Simulation summary

At the RPBE//rev-vdW-DF2 level, CH$_{2}$CHC(ads) → CHCHC(ads) + H(ads) on Al-terminated Ni$_{2}$Al$_{3}$(10$\bar{1}$1) shows an activation energy from the adsorbed reactant of 1.12 eV.

At the rev-vdW-DF2 level, bond scission in SiH$_{3}$N(CH$_{3}$)$_{2}$* giving SiH$_{2}$N(CH$_{3}$)$_{2}$* + H* on Si-terminated tetragonal MoSi$_{2}$(112) after adsorption of an additional 16.9 Si atoms nm⁻² (1.24 nm² of surface per periodic cell) (remark: this method missed its lab check on clean surfaces' barriers; the surface itself rearranges; the layer has a lower arrangement that the search missed; the layer rearranges into a lower form than its reference) shows an activation energy from the adsorbed reactant of 1.00 eV.

According to optB88-vdW//rev-vdW-DF2, scission of surface-bound CH$_{3}$OH into surface-bound CH$_{3}$ and OH on Ru(0001) predosed with Cl to 5.9 atoms/nm² (1.02 nm² of surface per periodic cell) (remark: the same calculation in rev-vdW-DF2 missed its lab check on clean surfaces' barriers) has an activation energy from the adsorbed reactant of 2.01 eV, a reverse E$_{a}$ relative to isolated adsorbed products of 2.06 eV, an E$_{a}$,app (from the gas-phase reactant) of 1.00 eV and a transition-state energy relative to that on the clean surface, both referenced to the gas phase of 0.12 eV.

At the optB88-vdW//rev-vdW-DF2 level, the elementary step Rh(CH$_{2}$CHCH$_{2}$)$_{3}$* → Rh(CH$_{2}$CHCH$_{2}$)$_{2}$(CH$_{2}$CHCH)* + H* on H-covered Rh(111) with 12.7 preadsorbed H atoms per nm² (1.57 nm² of surface per periodic cell) (remark: the same calculation in rev-vdW-DF2 missed its lab check on clean surfaces' barriers; an adsorbed state may be short-lived) shows an activation energy from the adsorbed reactant of 0.58 eV.

At the rev-vdW-DF2 level, the reaction AlH(CH$_{3}$)$_{2}$Cl* → AlH(CH$_{3}$)Cl* + CH$_{3}$* on Al/Cu-terminated η2-CuAl(001) (axes b < c < a) (remark: this method missed its lab check) shows an activation energy from the adsorbed reactant of 0.21 eV.

According to r2SCAN+rVV10//rev-vdW-DF2, the reaction Ru(acac)* → Ru* + acac* on Al/Ru-terminated RuAl(110) (acac: acetylacetonate) (remark: the same calculation in rev-vdW-DF2 missed its lab check; the slab's lower magnetic state isn't used) has an activation energy from the adsorbed reactant of 0.59 eV.

According to optB88-vdW//rev-vdW-DF2, the reaction Mo(C6H6)2* → Mo(C6H6)* + C6H6* on Mo(110) precovered with 9.1 NH per nm² (1.75 nm² cell) (remark: the same calculation in rev-vdW-DF2 missed its lab check on clean surfaces' barriers; the layer rearranges into a higher form than its reference, and a lower one may exist; the layer has a lower arrangement that the search missed; the barrier may be too high, as the path starts above the reactants' lowest state; the saddle has no imaginary mode on a rigid slab; DFT didn't follow the whole path) has an activation energy from the adsorbed reactant of 1.06 eV.

According to rev-vdW-DF2, the SiH$_{3}$CH$_{3}$* → CH$_{3}$* + SiH$_{3}$* step on a mixed Ni/Si-terminated NiSi(111) slab carrying 1.7 co-adsorbed CH$_{2}$CHCH$_{2}$ per nm² (1.16 nm² of surface per periodic cell) (remark: this method missed its lab check on clean surfaces' barriers) has an activation energy from the adsorbed reactant of 0.86 eV, a reverse E$_{a}$ relative to isolated adsorbed products of 2.04 eV and an E$_{a}$,app (from the gas-phase reactant) of 0.51 eV.

At the optB88-vdW//rev-vdW-DF2 level, the decomposition of surface-bound CH$_{2}$ to surface-bound CH and H on Si-terminated IrSi(011) (b < a < c) bearing an Si precoverage of 7.6 per nm² (1.57 nm² of surface per periodic cell) (remark: the same calculation in rev-vdW-DF2 missed its lab check on clean surfaces' barriers) shows an activation energy from the adsorbed reactant of 1.35 eV, a reverse E$_{a}$ relative to isolated adsorbed products of 1.78 eV and a transition-state energy relative to that on the clean surface, both referenced to the gas phase of -0.99 eV.

At the optB88-vdW//rev-vdW-DF2 level, SiCl$_{3}$F(a) → SiCl$_{2}$F(a) + Cl(a) on CoSi$_{2}$(110)-Co/Si (remark: the same calculation in rev-vdW-DF2 missed its lab check) shows an activation energy from the adsorbed reactant of 0.53 eV and an E$_{a}$,app (from the gas-phase reactant) of 0.01 eV.

According to optB88-vdW//rev-vdW-DF2, the reaction CH3C(CH2)NH2* → CH3C(CH)NH2* + H* on Al/Cu-terminated θ-CuAl2(101) (remark: the same calculation in rev-vdW-DF2 missed its lab check) has an activation energy from the adsorbed reactant of 1.23 eV and an E$_{a}$,app (from the gas-phase reactant) of 0.25 eV.

According to r2SCAN+rVV10//rev-vdW-DF2, the dissociation of adsorbed CHCHC into adsorbed CHC and CH on the Ru/Si-terminated (110) surface of CsCl-structured RuSi bearing 14.4 Si atoms per nm² (0.97 nm² of surface per periodic cell) (remark: the same calculation in rev-vdW-DF2 missed its lab check on clean surfaces' barriers; the barrier may be far too high, as the path may not begin at the reactant's lowest pose; the surface itself rearranges) has an activation energy from the adsorbed reactant of 2.20 eV and a transition-state energy relative to that on the clean surface, both referenced to the gas phase of 0.33 eV.

At the rev-vdW-DF2 level, elimination of one CH$_{3}$CH(CH$_{2}$)CH$_{3}$ ligand from surface-bound Al(CH$_{3}$CH(CH$_{2}$)CH$_{3}$)2(cyclopentadienyl), leaving Al(CH$_{3}$CH(CH$_{2}$)CH$_{3}$)(cyclopentadienyl)* and CH$_{3}$CH(CH$_{2}$)CH$_{3}$* on the Al-terminated (100) face of NiAl (remark: this method missed its lab check; a bond is so stretched that an adsorbate may be little more than its pieces; an adsorbate's ring lies on the surface, and has nearly left its metal) shows an activation energy from the adsorbed reactant of 0.73 eV.

At the rev-vdW-DF2 level, cyclo[CCHCHCHCHCH]* + * → cyclo[CCCHCHCHCH]* + H* on Ti$_{5}$Si$_{3}$(0001) (Si/Ti-terminated) (remark: this method missed its lab check; the program warned about an electronic state) shows an activation energy from the adsorbed reactant of 0.59 eV.

At the r2SCAN+rVV10//rev-vdW-DF2 level, the dissociation of adsorbed CC(O)CO into adsorbed CC(C)O and O on Ir(100) (remark: the same calculation in rev-vdW-DF2 missed its lab check) shows an activation energy from the adsorbed reactant of 1.20 eV.

At the RPBE//rev-vdW-DF2 level, the reaction Zr(C2H5)Cp2Cl* → ZrCp2Cl* + C2H5* on Al-terminated D023-ZrAl3(110) shows an activation energy from the adsorbed reactant of 0.81 eV.

According to RPBE//rev-vdW-DF2, the dissociation of adsorbed AlH$_{3}$ into adsorbed AlH$_{2}$ and H on Pt(111) has an activation energy from the adsorbed reactant of 0.04 eV and an E$_{a}$,app (from the gas-phase reactant) of -2.68 eV.

At the RPBE//rev-vdW-DF2 level, the SiH$_{3}$N(CH$_{3}$)$_{2}$* → N(CH$_{3}$)$_{2}$* + SiH$_{3}$* step on a mixed Co/Si-terminated CoSi(100) slab carrying 3.4 co-adsorbed CH$_{2}$CHCH$_{2}$ per nm² (1.17 nm² of surface per periodic cell) (remark: an adsorbed state may be short-lived; it may split as it lands; the layer rearranges into a higher form than its reference, and a lower one may exist; only an estimate, as no saddle converged; the reactant is unbound in this method, so this means little) shows an activation energy from the adsorbed reactant of 1.83 eV.

At the RPBE//rev-vdW-DF2 level, the reaction Hf(NH3)Cp2* → Hf(NH2)Cp2* + H* on Hf/N-terminated HfN(100) (remark: the barrier may be far too high, as the path may not begin at the reactant's lowest pose; DFT didn't follow the whole path) shows an activation energy from the adsorbed reactant of 1.18 eV.

According to rev-vdW-DF2, the reaction Ti(CH3)Cp2* → TiCp2* + CH3* on N/Ti-terminated TiN(100) (remark: this method missed its lab check; the barrier may be far too high, as the path may not begin at the reactant's lowest pose) has an activation energy from the adsorbed reactant of 1.40 eV.

At the optB88-vdW//rev-vdW-DF2 level, Si$_{3}$H$_{8}$* → SiH$_{3}$SiHSiH$_{3}$* + H* on Ni-precovered, Si-terminated NiSi$_{2}$(111) (15.6 Ni/nm²) (1.15 nm² of surface per periodic cell) (remark: the same calculation in rev-vdW-DF2 missed its lab check on clean surfaces' barriers; an adsorbate has partly split; it may split as it lands; the barrier may be far too high, as the path may not begin at the reactant's lowest pose; the top lies below the separated reactants or products) shows an activation energy from the adsorbed reactant of 0.41 eV.